Simulation summary

Crystal; Space group; Case; Method; Remark; Result
tetragonal Au2Cu3; P4/m, no. 83; Pt_Au defect, substitution level 1/12; DFT-HSE06; -; electronic DOS in a window of about ±0.4 eV centered on the Fermi energy 0.211 states/eV per atom
tetragonal MgPd4In3; I4/mmm, no. 139; Pd_Mg^{×} defect, 32-site supercell; r²SCAN+D3(BJ)-ATM; -; electronic DOS in a window of about ±0.4 eV centered on the Fermi energy 0.341 states/eV per atom
rhombohedral Sc8C3NS3; R-3m, no. 166; V_C^{×} defect, 30-site supercell; DFT-PBEsol; -; electronic DOS in a window of about ±0.4 eV centered on the Fermi energy 0.429 states/eV per atom
triclinic Zr4N3; P-1, no. 2; P_N defect (site 1 of 2), substitution level 1/12; DFT-HSE06; -; electronic DOS in a window of about ±0.4 eV centered on the Fermi energy 0.313 states/eV per atom
trigonal Ga4Al2N5As; P3m1, no. 156; C_N defect (site 5 of 5), substitution level 1/15; DFT-PBEsol; -; electronic DOS in a window of about ±0.4 eV centered on the Fermi energy 0.058 states/eV per atom
hexagonal ScNi2Al3; P63/mmc, no. 194; -; DFT-HSE06; -; electronic DOS in a window of about ±0.4 eV centered on the Fermi energy 0.294 states/eV per atom
orthorhombic W2MoVTe8; Pmm2, no. 25; Ga_W defect (site 1 of 2), substitution level 1/4; DFT-r2SCAN; -; "electronic DOS in a window of about ±0.4 eV centered on the Fermi energy 0.252 states/eV per atom; spin polarization near the Fermi level -0.55 %; net spin magnetization integrated over the cell 2.64 μ_B; maximum local spin moment 1.571 μ_B"
trigonal ordered Hf1.5Zr0.5N; P-3m1, no. 164; Zr_i^{×} defect, 36-site supercell; DFT-r2SCAN; -; electronic DOS in a window of about ±0.4 eV centered on the Fermi energy 0.496 states/eV per atom
orthorhombic Na2CoS2; Ibam, no. 72; Sb_S defect, substitution level 1/12; DFT (LDA); -; "electronic DOS in a window of about ±0.4 eV centered on the Fermi energy 0.741 states/eV per atom; spin polarization near the Fermi level -17.75 %; net spin magnetization integrated over the cell 10.25 μ_B; maximum local spin moment 1.734 μ_B"
tetragonal HfV2WN2; P4mm, no. 99; P_N defect (next to 4 Hf, 1 V and 1 W), with 12.5% phosphorus; DFT-r2SCAN; -; electronic DOS in a window of about ±0.4 eV centered on the Fermi energy 0.534 states/eV per atom
hexagonal Ti4AuC2As; P-6m2, no. 187; As_Au^{×} defect, 32-site supercell; DFT-r2SCAN; -; electronic DOS in a window of about ±0.4 eV centered on the Fermi energy 0.601 states/eV per atom
hexagonal Ti2MoC2Si; P63mc, no. 186; -; TM; -; electronic DOS in a window of about ±0.4 eV centered on the Fermi energy 0.361 states/eV per atom
hexagonal Mn5BGe3; P63/mcm, no. 193; -; DFT-r2SCAN; -; "electronic DOS in a window of about ±0.4 eV centered on the Fermi energy 0.384 states/eV per atom; spin polarization near the Fermi level -23.69 %; maximum local spin moment 2.913 μ_B"
monoclinic In3Ga3P2Sb4; Cm, no. 8; -; mBEEF; -; electronic DOS in a window of about ±0.4 eV centered on the Fermi energy 0.089 states/eV per atom
CV2; P-3m1; Mg substituting for V, 1 in 18; DFT-PBEsol; -; electronic DOS in a window of about ±0.4 eV centered on the Fermi energy 0.670 states/eV per atom
tetragonal LaSnSe; I4/mmm, no. 139; V_Sn^{×} defect, 30-site supercell; DFT-PBEsol; -; electronic DOS in a window of about ±0.4 eV centered on the Fermi energy 0.605 states/eV per atom
orthorhombic Ag3Au3Cu; Imm2, no. 44; -; r²SCAN+SOC; -; electronic DOS in a window of about ±0.4 eV centered on the Fermi energy 0.260 states/eV per atom
Sc5Ge3; P63/mcm; Ti substituting for Sc (8-fold site), 1 in 20; DFT-PBEsol; -; electronic DOS in a window of about ±0.4 eV centered on the Fermi energy 0.717 states/eV per atom
triclinic Sr2Ca3Zn2; P-1, no. 2; Sr_Ca^{×} defect (3-fold site), 35-site supercell; r²SCAN+rVV10; -; electronic DOS in a window of about ±0.4 eV centered on the Fermi energy 1.074 states/eV per atom
tetragonal LaIrSiN; P4/nmm, no. 129; Al_Si defect, substitution level 1/8; BEEF-vdW; -; electronic DOS in a window of about ±0.4 eV centered on the Fermi energy 0.353 states/eV per atom
ZrTe; P-6m2; -; r²SCAN+SOC; -; electronic DOS in a window of about ±0.4 eV centered on the Fermi energy 0.224 states/eV per atom
orthorhombic Au3Zn13; Amm2, no. 38; V_Zn^{×} defect (site 3 of 7), 32-site supercell; DFT-HSE06; doubtful; electronic DOS in a window of about ±0.4 eV centered on the Fermi energy 0.207 states/eV per atom
monoclinic Sr7In3O2; P2/m, no. 10; Fe_In defect (next to 2 In and 10 Sr), substitution level 1/6; HISS; -; "electronic DOS in a window of about ±0.4 eV centered on the Fermi energy 0.330 states/eV per atom; spin polarization near the Fermi level 4.28 %; net spin magnetization integrated over the cell 3.549 μ_B; maximum local spin moment 3.109 μ_B"
tetragonal TiMo5Al2; P-4m2, no. 115; Ge_Al defect, substitution level 1/8; DFT-HSE06; -; electronic DOS in a window of about ±0.4 eV centered on the Fermi energy 0.397 states/eV per atom
tetragonal Ba2Ag3ZnAl4; P-4m2, no. 115; -; DFT-r2SCAN; -; electronic DOS in a window of about ±0.4 eV centered on the Fermi energy 0.584 states/eV per atom
cubic Fe4PtPd; F-43m, no. 216; Au_Fe defect, with 25% gold; MS1; -; "electronic DOS in a window of about ±0.4 eV centered on the Fermi energy 0.535 states/eV per atom; spin polarization near the Fermi level -40.62 %; net spin magnetization integrated over the cell 9.171 μ_B; maximum local spin moment 2.895 μ_B"
orthorhombic NiSnSb; Pmn21, no. 31; Pd_Ni defect, substitution level 1/8; DFT-HSE06; -; electronic DOS in a window of about ±0.4 eV centered on the Fermi energy 0.251 states/eV per atom
tetragonal NbPd12Al3; P4/mmm, no. 123; -; DFT-HSE06; -; electronic DOS in a window of about ±0.4 eV centered on the Fermi energy 0.330 states/eV per atom
Fe4Co4Ni5; I4/m; neutral Fe vacancy, 26-atom cell; DFT-HSE06; -; "electronic DOS in a window of about ±0.4 eV centered on the Fermi energy 0.265 states/eV per atom; spin polarization near the Fermi level -18.20 %; net spin magnetization integrated over the cell 44.88 μ_B; maximum local spin moment 3.390 μ_B"
trigonal NiAuAgIn2; P3m1, no. 156; -; DFT-HSE06; -; electronic DOS in a window of about ±0.4 eV centered on the Fermi energy 0.391 states/eV per atom
tetragonal Y2ScAs2; P4/mbm, no. 127; V_Y^{×} defect, 30-site supercell; DFT-r2SCAN; -; electronic DOS in a window of about ±0.4 eV centered on the Fermi energy 0.581 states/eV per atom
orthorhombic Y4AsSe3; Cmmm, no. 65; Se_i^{×} defect, 32-site supercell; DFT-r2SCAN; -; electronic DOS in a window of about ±0.4 eV centered on the Fermi energy 0.359 states/eV per atom